PBE run on titanium molybdenum cobalt silicide (Ti2MoCo2Si3) (Cmcm) finished: average volume per atom = 13.4 Å³ per atom
MACE-MPA-0+D3(BJ) (machine-learned potential) run on Sn3Ge2SiN8 (Pm) finished: bulk modulus = 154 GPa
PBE run on K2HCl(11-20) slab (R-3m), 6.4 Å film finished: surface formation energy = 0.26 J m⁻²
r2SCAN+SOC run on ordered TaAs0.5P0.5 (P-6m2) finished: density of states N(E) averaged over approximately E_F ± 0.2 eV = 0.128 states/eV per atom
PBEsol run on Cd4MnS5 (Cm), neutral Cd vacancy (site 4 of 4), 30-atom cell, from the pure elements finished: formation energy = 2.94 eV
r2SCAN+D3(BJ)-ATM run on orthorhombic magnesium germanium nitride(100) slab (Pna2_1), 13.8 Å film finished: surface formation energy = 2.02 J m⁻²
MACE-MPA-0 (machine-learned potential) run on Al3GaO6 (R3) finished: ΔH_f = -2.87 eV/atom
PBE run on MgZnAl8Hf2N12 (Cm) (remark: doubtful: it includes the strain energy of another functional's geometry) finished: ΔH_f = -1.34 eV/atom